Simulation summary

r2SCAN meta-GGA run on Ba₃FeTa₂O₉ in P3̄m1, no. 164, neutral Fe-on-Ta antisite (Fe_Ta), 30-atom cell, from the pure elements (remark: doubtful: the reference from which the result counts may be unsound) finished: formation energy E_f = 4.78 eV
PBEsol+D3(BJ) run on Cs₂TlSb (100) surface in Imm2, no. 44, 13.8 Å film (remark: doubtful: it includes the strain energy of another functional's geometry) finished: surface energy = 0.46 J m-2
BEEF-vdW run on TiTaSb (001) surface in I4/mmm, no. 139, 21.4 Å film finished: computed bandgap = 0.00 eV
r2SCAN meta-GGA run on MgCu₂SnTe₄ in I4̄2m, no. 121, Bi replacing Sn (Bi_Sn), 1 in 4 finished: lattice parameter a = 6.242 angstrom, lattice constant c = 12.45 angstrom, average nearest-neighbor distance at the 4-coordinate dopant site = 2.971 angstrom, relative variation of the volume per atom = 1.099 %